Simulation summary

Calculations on Ru2Sb3 in R-3c, #167 with DFT (PBEsol) yield a theoretical density of 8.880 g/cm³, a mean nearest-neighbor separation of 2.591 angstrom, a unit-cell edge length a of 6.605 angstrom, a cell parameter along the c axis of 16.85 angstrom and a ⟨dNN⟩ (Ru site, 7-fold coordination) of 2.648 angstrom.

Calculations on Cd3PbTe4 in Pm-3m with hybrid DFT (HSE06) yield a cell volume per atom of 30 Å^3/atom.

With DFT (r2SCAN), we obtain for BaCaMnZn2As2O2 in I4mm a ΔHf of -1.6 eV atom⁻¹.

With DFT-LDA, we obtain for Hf2NbSnS8 in P2/m (+1% uniaxial strain along [001]) a density of states N(E) averaged over approximately EF ± 0.4 eV of 0.273 states/eV per atom.

With hybrid DFT (HSE06), we obtain for TaNbO5 in Pm, #6 (under biaxial strain of +1.6% in the (001) plane) a theoretical band gap of 2.8 eV.

Calculations on FeCo2PtN in P4/mmm, #123 with DFT (PBEsol) yield a ΔHf of -0.2 eV atom⁻¹.

With MS-PBEl, we obtain for LuZnSn2 in P4/nmm, #129 a theoretical band gap of 0.0 eV.

Calculations on Sc4H11F in Cm, #8 with DFT (r2SCAN) yield a cell volume per atom of 8 Å^3/atom.

With DFT-LDA, we obtain for a sheet of Pb2SSe (remark: doubtful) a me* of 0.12 m₀.

With MACE-MPA-0 (machine-learned potential), we obtain for inverse Heusler Mn2CoGe (uniaxial strain ∥ [110]: +2.4%) an E_strained − E_unstrained of 4.553 meV per atom and a σ_uniaxial (tensile > 0) of 5.114 GPa.

With M06-SX, we obtain for Mg2SnZnO4 in P2/m, #10 (at 16 GPa) a theoretical minimum direct energy gap of 1.809 eV.

Calculations on ScGaO3 in R-3, #148 with DFT (PBEsol) (remark: without LO-TO splitting) yield a highest phonon wavenumber at q = 0 (without LO–TO splitting) of 653 cm-1.